Computed values

| formula | symmetry | theory | result |
|---|---|---|---|
| Sr3Pt4Sb4 | Immm | r2SCAN+rVV10 | average atomic basin volume of strontium from Bader analysis 19.6 Å3; average atomic basin volume of platinum from Bader analysis 28.6 Å3; average atomic basin volume of antimony from Bader analysis 26.6 Å3 |
| Y3Ni7Ge4 | C2/m | DFT-r2SCAN | average atomic basin volume of yttrium from Bader analysis 14.1 Å3; average atomic basin volume of nickel from Bader analysis 14.2 Å3; average atomic basin volume of germanium from Bader analysis 17.6 Å3 |
| Cd2(AsO4)F | C2/c | DFT-r2SCAN | average atomic basin volume of cadmium from Bader analysis 15.1 Å3; average atomic basin volume of arsenic from Bader analysis 7.7 Å3; average atomic basin volume of oxygen from Bader analysis 15.4 Å3; average atomic basin volume of fluorine from Bader analysis 14.2 Å3 |
| full-Heusler Ni2NbGa | - | DFT-r2SCAN | average atomic basin volume of nickel from Bader analysis 12.9 Å3; average atomic basin volume of niobium from Bader analysis 13.2 Å3; average atomic basin volume of gallium from Bader analysis 13.3 Å3 |
| Gd3Ni2 | C2/m | DFT-r2SCAN | average atomic basin volume of gadolinium from Bader analysis 23.2 Å3; average atomic basin volume of nickel from Bader analysis 22.9 Å3 |
| Pu2RuPb | P4/mmm | DFT-r2SCAN | average atomic basin volume of plutonium from Bader analysis 21.9 Å3; average atomic basin volume of ruthenium from Bader analysis 21.5 Å3; average atomic basin volume of lead from Bader analysis 30.9 Å3 |
| Ta5Nb4Pt | P4/mmm | DFT-r2SCAN | average atomic basin volume of tantalum from Bader analysis 17.6 Å3; average atomic basin volume of niobium from Bader analysis 16.9 Å3; average atomic basin volume of platinum from Bader analysis 21.3 Å3 |
| Ca2In5Sn | Pbam | DFT-r2SCAN | average atomic basin volume of calcium from Bader analysis 14.5 Å3; average atomic basin volume of indium from Bader analysis 29.1 Å3; average atomic basin volume of tin from Bader analysis 32.8 Å3 |
| Rb5SbO5 | C2 | DFT-r2SCAN | average atomic basin volume of rubidium from Bader analysis 26.4 Å3; average atomic basin volume of antimony from Bader analysis 12.2 Å3; average atomic basin volume of oxygen from Bader analysis 17.9 Å3 |
| La4MgRu | F-43m | DFT-r2SCAN | average atomic basin volume of lanthanum from Bader analysis 30.4 Å3; average atomic basin volume of magnesium from Bader analysis 30.4 Å3; average atomic basin volume of ruthenium from Bader analysis 30.1 Å3 |
| Bi2MnInO6 | P1 | r2SCAN+U | average atomic basin volume of bismuth from Bader analysis 18.9 Å3; average atomic basin volume of manganese from Bader analysis 8.3 Å3; average atomic basin volume of indium from Bader analysis 11.7 Å3; average atomic basin volume of oxygen from Bader analysis 13.1 Å3 |
| La2ScVS6 | P2_1/c | DFT-r2SCAN | average atomic basin volume of lanthanum from Bader analysis 20.6 Å3; average atomic basin volume of scandium from Bader analysis 9.9 Å3; average atomic basin volume of vanadium from Bader analysis 9.8 Å3; average atomic basin volume of sulfur from Bader analysis 26.3 Å3 |